{"compound": "a single Cu adatom on Cu(100) with Sb in a quarter of its top layer", "method": "r²SCAN+rVV10", "remark": "the added element's arrangement is assumed", "distance to the closest Cu atom at the transition state for the easiest surface hop [Å]": 2.27, "height h at the TS of the most favorable hop, above the top atom of the clean surface [Å]": 1.41, "Bader charge at the saddle point of the lowest-barrier hop [e]": 0.08, "abs(ms) of the adatom from Hirshfeld partitioning, saddle point of the lowest-barrier hop [μB]": 0.00}